DFT results

According to r2SCAN, NbRbCs$_2$OF$_5$ (I4mm, No. 107) has a volume of 20.8 Å^3/atom.
At the PBEsol level, Pd$_2$Pt$_2$La$_4$As$_3$P (C2, No. 5) shows a volume of 21.4 Å^3/atom.